DFT results

When a lithium–nitrogen defect pair (Li(i)–N(O)) in wurtzite zinc oxide (charge +1, spin 1/2, about Cs symmetry, nucleus: Zn with 3 O at 1.91 to 2.08 Å, 1 N at 1.96 Å and 1 Li at 2.38 Å, 1.96 Å from the atom with the most spin, mean of 2 alike) is calculated with hybrid DFT (HSE06), the quadrupole coupling eQVzz/h of ⁶⁷Zn is 25.8 MHz, the field-gradient asymmetry η is 0.84, the net spin on the atom (in its Voronoi cell) is 0.007 electrons, the net s spin on the atom (in its PAW sphere) is -0.005 electrons, the net p spin on the atom (in its PAW sphere) is -0.005 electrons and the net d spin on the atom (in its PAW sphere) is 0.015 electrons.